Computed values

At the HSE06 hybrid DFT level, a Ta-for-Sc substitution in ScAl7N8 [Cm] (alloy with an ordered atomic arrangement) (remark: spin-orbit coupling matters here, and is left out; less sure for a partly filled d or f shell; the host's gap may be too narrow) shows a (+2/+1) double donor level above the valence band of 3.66 eV, a (+2/+1) double donor level below the conduction band of 1.72 eV, a (+1/0) donor level above the valence band of 4.27 eV, a (+1/0) donor level below the conduction band of 1.11 eV, a (0/−1) acceptor level above the valence band of 5.15 eV and a (0/−1) acceptor level below the conduction band of 0.23 eV.
According to optB88-vdW//rev-vdW-DF2, CH3CH(ads) → CH2CH(ads) + H(ads) on TiN(100) with mixed N/Ti termination (remark: the same calculation in rev-vdW-DF2 missed its lab check) has an intrinsic activation energy of the surface step, from the adsorbed reactant of 1.13 eV.
At the r2SCAN with HSE06 band edges level, Re on Zr's site in monoclinic ZrO2 [P21/c] shows a highest thermodynamically stable charge state of 3 e and a lower limit of the stable charge states of -1 e.
At the harmonic transition-state theory on r2SCAN+rVV10//rev-vdW-DF2 level, decomposition of surface-bound CN into carbon and N adatoms on Ru(10-15) (remark: the same calculation in rev-vdW-DF2 missed its lab check on barriers) shows a log₁₀ of the forward rate constant kf (s⁻¹) at 200 °C of -2.4, a log₁₀ of the forward rate constant kf (s⁻¹) at 300 °C of 0.3, a log₁₀ of the forward rate constant kf (s⁻¹) at 400 °C of 2.2 and a log10 of the reverse rate coefficient in s⁻¹ per surface site at 300 °C, for unit coverages of the reacting species of -0.8.
According to PBE0-D3(BJ)//ωB97X-D3(BJ), gaseous WMe3⁻ (triplet, anion of: trimethyltungsten) has a ΔE_elec (quintet − triplet) of 0.26 eV.
According to HSE06 ΔSCF, an O atom (bonded to 3 Hf at 2.04 to 2.14 Å; 6.1 Å into the amorphous HfO2 from the interface) in a stack of HfO2 on GaAs(001) (Ga-term.) (remark: atoms' shifts narrowly missed their lab check; one small model of the interface) has an O 1s core-electron binding energy shift (ΔCEBE), with the a-HfO2 interior average set to zero of 0.31 eV.
According to r2SCAN+rVV10, an N atom (bonded to 2 N, and to Ir of the surface) of intact adsorbed benzotriazole on Ir(111) (clean surface) (adsorbed at an areal density of 0.98/nm²) has a min. N-N bond distance of 1.37 Å, an upper end of the N–N bond-length range of 1.40 Å, an adsorbate–substrate bond distance d(N–Ir) of 2.17 Å and a Δz above the uppermost heavy atom of the adsorbate-free surface of 2.1 Å.
According to RPBE on rescaled r2SCAN geometries, a free-standing 1.78 nm thick (11-20) film of MoP [P-6m2] (d = 11 ML, current parallel to [0001], T = 300 K) (remark: not checked against measurements; functionals differ widely on its moments) has a ballistic conductance per unit width for a Fermi level shift of -0.2 eV of 11.5 G₀/nm, a ballistic conductance per unit width for a Fermi level shift of -0.1 eV of 11.0 G₀/nm, a ballistic conductance per unit width for a Fermi level shift of +0.1 eV of 13.4 G₀/nm and a ballistic conductance per unit width for a Fermi level shift of +0.2 eV of 13.4 G₀/nm.